DFT results

According to r²SCAN, orthorhombic Nb2Hf3B6 (space group Cmmm, no. 65) has a modulus of rigidity of 198 GPa and a Young's modulus E of 465 GPa.
According to HSE, monoclinic GaNa2KS3 (space group P2_1/c, no. 14) has a theoretical E_gap of 4.0 eV.
According to r2SCAN+U, monoclinic CdCuBaF7 (space group P2_1/c, no. 14) has a largest atomic magnetic moment of 1.21 μ_B, a μ0M of 0.00 T and an energy gain of the FM state over the most stable alternative spin configuration of -1 meV per magnetic atom.
At the r²SCAN level, the (110) facet of Cr3Si-type PtTi3 shows a surface energy of 2.3 J/m^2.